First-principles data

Er2MgSe4 spinel, Se-site vacancy (VSe) by r²SCAN+rVV10 with HSE06 band edges (remark: further charges may be stable) => unpaired electron count at charge +2 0.00, unpaired electron count at charge +1 1, unpaired electron count at charge 0 0.00